DFT results

With r²SCAN, we obtain for ZnGeO3 (Pnma) (at 300 K) a cubic anharmonic force as a percentage of the harmonic force at classical thermal displacements of 13, a four-phonon percentage of the total scattering rate of heat-carrying phonons of 16 and a coherence contribution to lattice thermal conductivity in percent of 11.